formula & space group & functional & result \\
\hline
(C4H6O4)(CH4N2S)2 & P-1 & DFT (r2SCAN) & r2SCAN gap without the coupling 2.71 eV \\
1T-HfS2 & P-3m1 & r²SCAN+rVV10 & elastic constant (C11) 153 GPa; elastic constant (C12) 28.2 GPa; elastic constant (C13) 8.3 GPa; elastic constant (C33) 37.0 GPa; elastic constant (C44) 10.2 GPa; elastic constant (C14) -3.2 GPa \\
Sb2 Y1 & Pnma, no. 62 & r²SCAN+rVV10 & permittivity at 633 nm (ε1) 11; permittivity at 633 nm (ε2) 21 \\
Cu2MgV2O8 & C2/m & hybrid DFT (HSE06) & sizes of the largest moments within atomic spheres (Cu) 0.76 μB; sizes of the largest moments within atomic spheres (O) 0.10 μB \\